Computed values

GeSi₂O₆ (C2), [001] axis strained uniaxially by -1% by HSE06@PBE → calculated smallest direct gap 6.862 eV